Computed values

wurtzite aluminium nitride, Tc<sub>Al</sub>, defect charge -1, electron spin 5/2, point symmetry close to C_3v by HSE06 → net unpaired spin on all aluminum atoms combined 0.33 electrons, net unpaired spin on all nitrogen atoms combined 0.89 electrons, net unpaired spin on all technetium atoms combined 3.78 electrons